Computed values

LaPtSb (space group I41md) by HSE06 → calculated bandgap 0.00 eV
trigonal MoSrF6 (space group P312), -0.8% isotropic strain within the (11-20) plane by HSE06 → calculated bandgap 2.27 eV